crystal & space group & functional & formation energy [eV/atom] \\
\hline
Ga4Sn3Zr10 & P31m, No. 157 & r²SCAN & -0.60 \\